Computed values

Formula; Symmetry; Case; Method; Remark; Q at fixed vacancy concentration [eV]
B2 Hf1; P6/mmm, #191; vacancy-assisted titanium migration, substituting for Hf, as a complex with a vacant Hf site; optB86b-vdW on r2SCAN geometries; "the same calculation in r2SCAN missed its lab check; may not be converged with the cell's size"; 6.19